crystal, functional, work of separation [J/m²], shortest distance across [Å], interface dipole [eV]
CrSBr(001)/MoSe₂(0001), r2SCAN+rVV10, 0.220, 3.59, 0.253